Simulation summary

Task: estimate the r2SCAN-D4//ωB97X-D3(BJ) result for e + RhCl2(OH) → OH + RhCl2+ + 2e (dissociative ionization, gas phase) (remark: not checked against measurements; a ground state's spin is unsure).
Answer: thermochemical threshold energy at 0 K 12.11 eV

Task: estimate the CCSD(T)//ωB97X-D3(BJ) result for the reaction IrH2Cl(g) + e⁻ → IrH2⁺(g) + Cl(g) + 2e⁻ (remark: not checked against measurements).
Answer: thermochemical threshold energy at 0 K 12.16 eV

Task: estimate the ωB97M-V//ωB97X-D3(BJ) result for ion-pair dissociation of gaseous Ag(N2) into Ag⁻ and N2⁺ by electron impact (remark: not checked against measurements; unsure, as CCSD(T) disagrees).
Answer: thermochemical threshold energy at 0 K 14.87 eV

Task: estimate the ωB97M-V//ωB97X-D3(BJ) result for the gas-phase dissociative electron attachment e⁻ + tmeda → (CH3)2NCH2CH2N(CH2)CH3 + H⁻ (parent molecule: tetramethylethylenediamine) (remark: not checked against measurements).
Answer: thermochemical threshold energy at 0 K 3.08 eV